According to DFT (PBE), LaGaB2O6 in R3 has a formation energy of -2.5 eV/atom.

At the MACE-MPA-0 (machine-learned potential) level, PbSnSTe in R3m, rhombohedral shows a formation energy of -0.3 eV/atom.

At the DFT-LDA level, CsLaO2 in P4mm shows a formation energy of -2.6 eV/atom.

According to DFT (PBEsol), Cd3ZnS3Se in P1, triclinic (P1 order with 42% unlike pairs) has a formation energy of -0.6 eV/atom.

According to PBE+U, In14Co7Gd9 in Fm-3m, cubic has a formation energy of -0.3 eV/atom.

At the DFT (PBE) level, GaAlN2 in P3m1 (P3m1 order with 33% unlike pairs) (remark: doubtful: it includes the strain energy of another functional's geometry) shows a formation energy of -1.0 eV/atom.

At the DFT (PBEsol) level, ordered Sc0.5In0.5N in R-3m, rhombohedral (remark: doubtful: it includes the strain energy of another functional's geometry) shows a formation energy of -1.0 eV/atom.

At the DFT (PBE) level, Al4TiNi2Co in Pmmm, orthorhombic shows a formation energy of -0.5 eV/atom.

According to revPBE, WMoO5 in Amm2, orthorhombic (remark: doubtful: it includes the strain energy of another functional's geometry) has a formation energy of -1.8 eV/atom.

According to PET-OMat-S (machine-learned potential), ZrSi3C2Ge2 in R3m, rhombohedral has a formation energy of 0.1 eV/atom.

According to r2SCAN+rVV10, Ge2Sb2Se5 in P-3m1, trigonal has a formation energy of -0.2 eV/atom.

According to DFT (PBEsol), Ge3C in P-4m2 has a formation energy of 0.5 eV/atom.

According to rSCAN, CoNb2O6 in P42/mnm (remark: doubtful: it includes the strain energy of another functional's geometry) has a formation energy of -2.4 eV/atom.

At the r2SCAN meta-GGA level, ordered InP0.375As0.625 in Pm, monoclinic (Pm order with 50% unlike pairs) shows a formation energy of -0.4 eV/atom.

At the DFT (PBEsol) level, AuHf2 in I4/mmm, tetragonal shows a formation energy of -0.5 eV/atom.

At the RPBE level, ZrBaCs2S4 in P-3m1, trigonal shows a formation energy of -1.5 eV/atom.

At the DFT (PBE) level, a 2D sheet of ordered W0.5Mo0.5Te2 (remark: doubtful: it includes the strain energy of another functional's geometry) shows a formation energy of -0.2 eV/atom.

According to rVV10, GeSb2S2Te2 in R3m, rhombohedral has a formation energy of 0.0 eV/atom.

At the DFT (PBE) level, SrBiCuS3 in Cmcm shows a formation energy of -0.9 eV/atom.

According to DFT (PBE), TiSiC2 in P6_3mc, hexagonal (remark: doubtful: it includes the strain energy of another functional's geometry) has a formation energy of -0.1 eV/atom.

At the DFT (PBEsol) level, CaCuP in P63/mmc shows a formation energy of -0.9 eV/atom.

At the DFT-LDA level, Ga2InAs3 in P3m1, trigonal shows a formation energy of -0.3 eV/atom.

At the PBE+D3(BJ) level, SnCuO2 in Imma, orthorhombic shows a formation energy of -0.8 eV/atom.

According to PBEsol+SOC, AuBe in Pm-3m has a formation energy of -0.2 eV/atom.